| Compound | Space group | Functional | Result | expt. |
|---|---|---|---|---|
| ZnCu | R-3m, #166 | PBEsol | incompressibility 136 GPa | ZnCu (Pm-3m): bulk modulus = 116.2 GPa (298 K, adiabatic) |
| vacancy-ordered double perovskite Rb2TiCl6 | Fm-3m, #225 | GW (G₀W₀@PBE) | calculated smallest direct gap 4.814 eV | - |